Calculated properties

formula  method  remark  result
Fm-3m ErAs(100) on P63/mmc InGaO3(11-20)  r2SCAN+rVV10 with HSE06 band edges  this method failed a lab check: a barrier's change between two metals on one substrate; 4f levels left out  barrier height Φ$_{Bn}$ 0.0403 eV; barrier height Φ$_{Bp}$ 3.26 eV
P-3m1 Ta2C(0001) on F-43m Li2AgSb(110)  r2SCAN+rVV10 with HSE06 band edges  this method failed a lab check: a barrier's change between two metals on one substrate  barrier height Φ$_{Bn}$ 0.512 eV; barrier height Φ$_{Bp}$ 0.154 eV
Cu$_{3}$Au(111) on a Ga$_{2}$O$_{3}$(100) (β-gallia type) substrate  r2SCAN+rVV10 with HSE06 band edges  -  barrier height Φ$_{Bn}$ 0.782 eV
Nb$_{5}$Ge$_{3}$(101)/LaNbO$_{4}$(010) Schottky contact  r2SCAN+rVV10 with HSE06 band edges  this method failed a lab check: a barrier's change between two metals on one substrate  barrier height Φ$_{Bn}$ 0.817 eV; barrier height Φ$_{Bp}$ 4.44 eV
amorphous Y0.6B0.4O1.5 on GaN  r2SCAN with hybrid band edges  a learned potential made the glass; this method failed a lab check: barrier for electrons  CBO (Y$_{0.6}$B$_{0.4}$O$_{1.5}$ relative to GaN) 2.20 eV
Im-3m W(110) on F-43m BP(110)  r2SCAN+rVV10 with HSE06 band edges  this method failed a lab check: a barrier's change between two metals on one substrate  barrier height Φ$_{Bn}$ 0.853 eV; barrier height Φ$_{Bp}$ 1.10 eV
Fm-3m ScAs(100) on C2/c SrGa4O7(110)  r2SCAN+rVV10 with HSE06 band edges  this method failed a lab check: a barrier's change between two metals on one substrate  barrier height Φ$_{Bn}$ 0.480 eV; barrier height Φ$_{Bp}$ 3.89 eV
P63/mmc Mg(0001) on C2/m Lu2Si2O7(110), fit 2  r2SCAN+rVV10 with HSE06 band edges  this method failed a lab check: a barrier's change between two metals on one substrate  barrier height Φ$_{Bn}$ 1.51 eV; barrier height Φ$_{Bp}$ 5.22 eV